## diamond cubic Si (space group Fd-3m), Au on Si's site next to Se on Si's site, net spin 2 μB at charge +1 and 1 μB at charge 0
DFT (r2SCAN) results
remark: the spin is unsure; this method missed its lab check
ε(+1/0) − E_v: 0.33 eV
E_c − ε(+1/0): 0.45 eV

## amorphous In-Ga-Zn oxide (In:Ga:Zn = 2:1:3), O atom (bonded to 2 In and 2 Zn; 4.00 Å from the defect) at interstitial H (charge +1; as a hydroxyl; nearest metals In at 2.5 Å, In at 2.7 Å, In at 2.8 Å, Zn at 2.9 Å and Zn at 3.1 Å)
DFT (r2SCAN) results
remark: not checked against measurements; a learned potential made the glass; without the cell's charged background, about 0.2 eV higher per unit of positive charge; with the core hole its sign may differ
initial-state oxygen 1s core-electron binding energy minus its mean value in the film without defects: 0.18 eV
defect-induced initial-state shift in the O 1s binding energy of the same atom: 0.18 eV